Calculated properties

Compound	Functional	Remark	Conduction band offset (Nb0.7Ga0.3O2.2 relative to GaN) [eV]
GaN–a-Nb0.7Ga0.3O2.2 interface	r2SCAN with hybrid band edges	a learned potential made the glass; this method failed a lab check: barrier for electrons	1.15